{"formula": "tetragonal TaCu6O8(112)", "sg": "#97", "xc": "r2SCAN", "ionization potential [eV]": 5.57}
{"formula": "rhombohedral BaCN2(01-12)", "sg": "#166", "xc": "r2SCAN", "ionization potential [eV]": 3.99}
{"formula": "scheelite-type WBaO4(001)", "xc": "r2SCAN", "ionization potential [eV]": 7.20}
{"formula": "K3NaSn2Se", "sg": "Fd-3m", "case": "(110) surface", "xc": "r²SCAN+rVV10", "ionization potential [eV]": 2.69}
{"formula": "tetragonal ScRbTe2(100)", "sg": "#140", "xc": "r²SCAN+rVV10", "ionization potential [eV]": 5.68}
{"formula": "tetragonal HgNa4Te2(101)", "sg": "#123", "xc": "r²SCAN+rVV10", "ionization potential [eV]": 3.75}
{"formula": "cubic Dy2O3(111)", "sg": "#206", "xc": "r2SCAN", "remark": "4f levels left out", "ionization potential [eV]": 5.68}
{"formula": "Gd4VO4Se4", "sg": "C2/m", "case": "(20-1) surface", "xc": "r2SCAN", "ionization potential [eV]": 5.58}
{"formula": "hexagonal ScCsSe2(0001)", "sg": "#194", "xc": "r²SCAN+rVV10", "ionization potential [eV]": 1.34}
{"formula": "tetragonal Zn2GeTe4(100)", "sg": "#82", "xc": "r2SCAN", "ionization potential [eV]": 4.96}
{"formula": "tetragonal P2O5(100)", "sg": "#92", "xc": "r2SCAN", "ionization potential [eV]": 9.82}
{"formula": "Cs2TeO4", "sg": "Pnma", "case": "(001) surface", "xc": "r2SCAN", "ionization potential [eV]": 5.80}
{"formula": "orthorhombic VKO3(120)", "sg": "#57", "xc": "r2SCAN", "ionization potential [eV]": 7.17}
{"formula": "Sr3(AsO4)2", "sg": "R-3m", "case": "(0001) surface", "xc": "r2SCAN", "ionization potential [eV]": 4.89}
{"formula": "monoclinic ordered Ba2.5Sr0.5MgSi2O8(001)", "sg": "#5", "xc": "r2SCAN", "ionization potential [eV]": 5.68}
{"formula": "orthorhombic CdSiAsP(102)", "sg": "#24", "xc": "r²SCAN+rVV10", "ionization potential [eV]": 5.46}